First-principles data

Formula & Space group & Method & Result \\
\hline
Ti$_6$MoRu & #139 & r²SCAN & DOS(E$_F$) 0.83 per eV per atom \\
Fe7Co & Pmmm & r²SCAN & total magnetic moment per atom 2.54 Bohr magnetons per atom \\
SrPd$_2$As$_2$ & #123 & r²SCAN & imaginary dielectric function ε$_2$ (interband only) at 0.5 eV 58; imaginary dielectric function ε$_2$ (interband only) at 0.75 eV 34; imaginary dielectric function ε$_2$ (interband only) at 1 eV 19; imaginary dielectric function ε$_2$ (interband only) at 1.25 eV 14; imaginary dielectric function ε$_2$ (interband only) at 1.5 eV 9.2; imaginary dielectric function ε$_2$ (interband only) at 2 eV 13 \\
CDO-type zeolite SiO$_2$ & #63 & r²SCAN & number of electrons in occupied 3p states per Si atom 0.9; Si 3p-band center vs. VBM (occupied states) -4.71 eV; number of electrons in occupied 2p states per O atom 5.2; O 2p-band center vs. VBM (occupied states) -2.82 eV \\
anti-Th3P4-type La$_4$Bi$_3$ & - & r2SCAN+rVV10 & volume per atom 34.2 Å³ per atom \\
K3MnH5 & I4/mcm & HSE06 & calculated smallest direct band-gap energy E$_g$,dir 4.16 eV \\
BaCa$_2$Bi$_2$ & #164 & r2SCAN+SOC & E$_g$ (r2SCAN+SOC) 1.06 eV \\
FePa$_2$GeO$_8$ & #65 & r2SCAN+U & unsigned on-site spin magnetic moment (Fe, w/ SOC) 3.36 μB \\